First-principles data

Within r²SCAN, an O atom (bonded to 2 Ga and 2 Zn; 3.55 Å from the defect) at an O vacancy holding one H (charge -1; as H on metal; the missing O was bonded to 1 In, 1 Ga and 1 Zn; nearest metals Ga at 1.8 Å, Zn at 1.9 Å, Zn at 2.5 Å, In at 2.7 Å and Ga at 3.6 Å) in amorphous multicomponent oxide with In, Ga and Zn cations in a mole ratio of 2:1:2 (remark: not checked against measurements; a learned potential made the glass; it may ionize in a larger cell; metals trap two of the electrons, and in HSE06 such forms are almost never as stable as charge +1; without the cell's charged background, about 0.2 eV higher per unit of positive charge; with the core hole its sign may differ) is found to have an O 1s binding energy shift without final-state effects, relative to the O average in the defect-free film of -0.10 eV and an initial-state O 1s core-level binding energy shift relative to the same atom in the defect-free structure of -0.26 eV. An O atom (bonded to 1 In and 3 Zn; 3.23 Å from the defect) at interstitial H (charge +1; as a hydroxyl; nearest metals Zn at 2.4 Å, In at 2.7 Å, In at 2.8 Å, In at 3.0 Å and In at 3.5 Å) in amorphous In-Zn oxide (In:Zn = 5:1) was studied in r²SCAN (remark: not checked against measurements; a learned potential made the glass; without the cell's charged background, about 0.2 eV higher per unit of positive charge; with the core hole its sign may differ), where its O 1s binding energy shift without final-state effects, relative to the O average in the defect-free film equals 0.10 eV and its initial-state O 1s core-level binding energy shift relative to the same atom in the defect-free structure equals -0.38 eV. Within r²SCAN, an O atom (bonded to 3 In and 1 Zn; 2.61 Å from the defect) at an O vacancy holding one H (charge -1; as H on metal; the missing O was bonded to 2 In and 1 Ga; nearest metals In at 1.9 Å, In at 2.1 Å, Ga at 2.4 Å, Ga at 3.3 Å and Ga at 3.4 Å) in amorphous multicomponent oxide with In, Ga and Zn cations in a mole ratio of 3:2:1 (remark: not checked against measurements; a learned potential made the glass; it may ionize in a larger cell; metals trap two of the electrons, and in HSE06 such forms are almost never as stable as charge +1; without the cell's charged background, about 0.2 eV higher per unit of positive charge; with the core hole its sign may differ) is found to have an O 1s binding energy shift without final-state effects, relative to the O average in the defect-free film of -0.30 eV and an initial-state O 1s core-level binding energy shift relative to the same atom in the defect-free structure of -0.04 eV. An O atom (bonded to 2 In and 2 Zn; 3.37 Å from the defect) at an O vacancy holding two H (charge +2; as one H on metal and a hydroxyl; the missing O was bonded to 4 In; nearest metals In at 2.2 Å, In at 2.2 Å, In at 2.5 Å, Zn at 3.0 Å and In at 3.1 Å) in amorphous multicomponent oxide with In, Ga and Zn cations in a mole ratio of 2:1:3 was studied in r²SCAN (remark: not checked against measurements; a learned potential made the glass; includes a lasting rearrangement of the glass; without the cell's charged background, about 0.2 eV higher per unit of positive charge; with the core hole its sign may differ), where its O 1s binding energy shift without final-state effects, relative to the O average in the defect-free film equals 0.00 eV and its initial-state O 1s core-level binding energy shift relative to the same atom in the defect-free structure equals 0.13 eV. Within r²SCAN, an O atom (neighbours Ga at 1.85 Å (which has 4 O), In at 2.09 Å (5 O), In at 2.17 Å (5 O); 2.74 Å from the defect) at an O vacancy with one H 3.4 Å away (charge -1; as H on metal; the missing O was bonded to 2 In, 1 Ga and 1 Zn; the metals nearest to the vacant site are In at 1.5 Å, In at 1.8 Å, In at 2.6 Å, In at 2.8 Å and Ga at 3.4 Å) in amorphous In-Ga-Zn oxide (In:Ga:Zn = 2:3:1) (remark: not checked against measurements; a learned potential made the glass; metals trap two of the electrons, and in HSE06 such forms are almost never as stable as charge +1; without the cell's charged background, about 0.2 eV higher per unit of positive charge; with the core hole its sign may differ) is found to have an O 1s binding energy shift without final-state effects, relative to the O average in the defect-free film of 0.45 eV and an initial-state O 1s core-level binding energy shift relative to the same atom in the defect-free structure of 0.72 eV. Within r²SCAN, an O atom (bonded to 2 Ga and 1 Zn; 2.86 Å from the defect) at interstitial H (charge -1; as H on metal; nearest metals Ga at 1.6 Å, Zn at 1.8 Å, Ga at 2.8 Å, Ga at 2.9 Å and In at 3.1 Å) in amorphous multicomponent oxide with In, Ga and Zn cations in a mole ratio of 1:4:1 (remark: not checked against measurements; a learned potential made the glass; usually not the lowest form at this charge; includes a lasting rearrangement of the glass; without the cell's charged background, about 0.2 eV higher per unit of positive charge; with the core hole its sign may differ) is found to have an O 1s binding energy shift without final-state effects, relative to the O average in the defect-free film of -0.14 eV and an initial-state O 1s core-level binding energy shift relative to the same atom in the defect-free structure of -0.15 eV. An O atom (bonded to 3 In and 1 Ga; 2.70 Å from the defect) at an O vacancy holding one H (charge -1; as H on metal; the missing O was bonded to 3 In and 1 Ga; nearest metals Ga at 1.8 Å, In at 2.2 Å, In at 2.4 Å, In at 2.7 Å and Ga at 2.8 Å) in a-In-Ga-O (cation ratio In:Ga = 1:2) was studied in r²SCAN (remark: not checked against measurements; a learned potential made the glass; metals trap two of the electrons, and in HSE06 such forms are almost never as stable as charge +1; includes a lasting rearrangement of the glass; without the cell's charged background, about 0.2 eV higher per unit of positive charge; with the core hole its sign may differ), where its O 1s binding energy shift without final-state effects, relative to the O average in the defect-free film equals -0.03 eV and its initial-state O 1s core-level binding energy shift relative to the same atom in the defect-free structure equals 0.25 eV. Within r²SCAN, an O atom (bonded to 3 Ga; 2.91 Å from the defect) (the lower in shift of 2 such) at interstitial H (charge -1; as H on metal; nearest metals Ga at 1.5 Å, Ga at 2.5 Å, Ga at 2.8 Å, Ga at 3.2 Å and Ga at 3.4 Å) in Ga₂O₃ in the amorphous state (remark: not checked against measurements; a learned potential made the glass; usually not the lowest form at this charge; without the cell's charged background, about 0.2 eV higher per unit of positive charge; with the core hole its sign may differ) is found to have an O 1s binding energy shift without final-state effects, relative to the O average in the defect-free film of -0.45 eV and an initial-state O 1s core-level binding energy shift relative to the same atom in the defect-free structure of -0.52 eV. Within r²SCAN, an O atom (bonded to 1 In and 3 Zn; 2.69 Å from the defect) at interstitial H (charge +1; as a hydroxyl; nearest metals Zn at 2.3 Å, Zn at 2.5 Å, Zn at 2.5 Å, Zn at 2.5 Å and In at 2.6 Å) in a-In-Zn-O (cation ratio In:Zn = 1:3) (remark: not checked against measurements; a learned potential made the glass; without the cell's charged background, about 0.2 eV higher per unit of positive charge; with the core hole its sign may differ) is found to have an O 1s binding energy shift without final-state effects, relative to the O average in the defect-free film of 0.32 eV and an initial-state O 1s core-level binding energy shift relative to the same atom in the defect-free structure of 0.10 eV. An O atom (bonded to 2 Ga and 1 Zn; 3.25 Å from the defect) at an O vacancy (charge 0; the missing O was bonded to 2 Ga and 1 Zn; nearest metals Ga at 1.6 Å, Ga at 1.9 Å, Zn at 2.6 Å, Ga at 3.0 Å and Ga at 3.1 Å) in amorphous multicomponent oxide with In, Ga and Zn cations in a mole ratio of 1:2:1 was studied in r²SCAN (remark: not checked against measurements; a learned potential made the glass; with the core hole its sign may differ), where its O 1s binding energy shift without final-state effects, relative to the O average in the defect-free film equals -0.06 eV and its initial-state O 1s core-level binding energy shift relative to the same atom in the defect-free structure equals 0.05 eV. An O atom (bonded to 1 Ga and 3 Zn; 3.26 Å from the defect) at an O vacancy with one H 2.4 Å away (charge -1; as H on metal; the missing O was bonded to 1 Ga and 2 Zn; the metals nearest to the vacant site are Ga at 1.4 Å, Zn at 1.6 Å, Zn at 1.7 Å, Ga at 3.3 Å and Ga at 3.4 Å) in a-Ga-Zn-O (cation ratio Ga:Zn = 1:1) was studied in r²SCAN (remark: not checked against measurements; a learned potential made the glass; metals trap two of the electrons; without the cell's charged background, about 0.2 eV higher per unit of positive charge; with the core hole its sign may differ), where its O 1s binding energy shift without final-state effects, relative to the O average in the defect-free film equals 0.40 eV and its initial-state O 1s core-level binding energy shift relative to the same atom in the defect-free structure equals -0.07 eV. Within r²SCAN, an O atom (bonded to 4 Zn; 3.44 Å from the defect) at an O vacancy holding one H (charge -1; as H on metal; the missing O was bonded to 3 Zn; nearest metals Zn at 1.7 Å, Zn at 1.7 Å, Zn at 2.8 Å, Zn at 3.1 Å and In at 3.1 Å) in a-In-Zn-O (cation ratio In:Zn = 1:2) (remark: not checked against measurements; a learned potential made the glass; it may ionize in a larger cell; metals trap two of the electrons, and in HSE06 such forms are almost never as stable as charge +1; includes a lasting rearrangement of the glass; without the cell's charged background, about 0.2 eV higher per unit of positive charge; with the core hole its sign may differ) is found to have an O 1s binding energy shift without final-state effects, relative to the O average in the defect-free film of -0.07 eV and an initial-state O 1s core-level binding energy shift relative to the same atom in the defect-free structure of -0.12 eV. An O atom (bonded to 2 In and 2 Zn; 2.77 Å from the defect) at an O vacancy holding one H (charge +1; as H on metal; the missing O was bonded to 3 In and 1 Zn; nearest metals In at 2.1 Å, In at 2.2 Å, In at 2.5 Å, Zn at 2.7 Å and In at 3.6 Å) in amorphous In-Zn oxide (In:Zn = 2:1) was studied in r²SCAN (remark: not checked against measurements; a learned potential made the glass; includes a lasting rearrangement of the glass; without the cell's charged background, about 0.2 eV higher per unit of positive charge; with the core hole its sign may differ), where its O 1s binding energy shift without final-state effects, relative to the O average in the defect-free film equals 0.00 eV and its initial-state O 1s core-level binding energy shift relative to the same atom in the defect-free structure equals 0.22 eV. Within r²SCAN, an O atom (bonded to 1 In and 2 Ga; 2.67 Å from the defect) (the lower in shift of 2 such) at interstitial H (charge +1; as a hydroxyl; nearest metals Ga at 2.4 Å, Ga at 2.5 Å, In at 2.5 Å, Ga at 2.7 Å and Ga at 3.3 Å) in a-In-Ga-O (cation ratio In:Ga = 1:5) (remark: not checked against measurements; a learned potential made the glass; without the cell's charged background, about 0.2 eV higher per unit of positive charge; with the core hole its sign may differ) is found to have an O 1s binding energy shift without final-state effects, relative to the O average in the defect-free film of -0.20 eV and an initial-state O 1s core-level binding energy shift relative to the same atom in the defect-free structure of -0.14 eV. Within r²SCAN, an O atom (bonded to 1 In and 3 Zn; 3.42 Å from the defect) at an O vacancy (charge +2; the missing O was bonded to 1 In and 3 Zn; nearest metals Zn at 2.0 Å, Zn at 2.2 Å, Zn at 2.5 Å, In at 2.6 Å and In at 3.3 Å) in a-In-Zn-O (cation ratio In:Zn = 1:5) (remark: not checked against measurements; a learned potential made the glass; without the cell's charged background, about 0.2 eV higher per unit of positive charge; with the core hole its sign may differ) is found to have an O 1s binding energy shift without final-state effects, relative to the O average in the defect-free film of 0.23 eV and an initial-state O 1s core-level binding energy shift relative to the same atom in the defect-free structure of 0.23 eV. An O atom (bonded to 1 In, 1 Ga and 1 Zn; 3.32 Å from the defect) at an O vacancy with one H 2.5 Å away (charge -1; as H on metal; the missing O was bonded to 2 In and 2 Zn; the metals nearest to the vacant site are In at 1.7 Å, Zn at 1.8 Å, In at 2.1 Å, Zn at 2.3 Å and Ga at 3.4 Å) in underdense amorphous InGaZnO₄ of density 5.24 g/cm³ was studied in r²SCAN (remark: not checked against measurements; a learned potential made the glass; it may ionize in a larger cell; metals trap two of the electrons, and in HSE06 such forms are almost never as stable as charge +1; without the cell's charged background, about 0.2 eV higher per unit of positive charge; with the core hole its sign may differ), where its O 1s binding energy shift without final-state effects, relative to the O average in the defect-free film equals -0.68 eV and its initial-state O 1s core-level binding energy shift relative to the same atom in the defect-free structure equals -0.17 eV.